Simulation summary

crystal	space group	system	theory	computed VBM–CBM gap [eV]
In2Se7TeZn5	Cm, No. 8	-	r²SCAN	1.0
TiIrCoGe	I-4m2	(100) surface, 3.8 Å film	mBEEF	0.0
BaSn2Te3	Pmc2_1, No. 26	-	r²SCAN	0.7
Rb2S4ScY	P-3m1, No. 164	(11-20) surface plane, 9.8 Å slab	HSE06	2.9
YCu4Zn2	I4/mmm	-	HSE06	0.0
CoGeMn	P6_3/mmc, No. 194	-	PBEsol+SOC	0.0
Co2Ga4IrNi	R-3m, No. 166	(10-10) surface plane, 3.6 Å slab	PBEsol+DMFT	0.0
HfSe3Sn	P2_1/m, No. 11	-	HSE06	0.3